Calculated properties

With rev-vdW-DF2//r²SCAN+rVV10, we obtain for MeSH adsorbed on amorphous SiO2 with 4.1 F per nm² (coverage 0.69 per nm², intact) (remark: not checked against measurements; one small patch, and a learned potential made the glass; the surface is metastable, as it has a lower form) an adsorption energy (negative if bound) of -0.34 eV.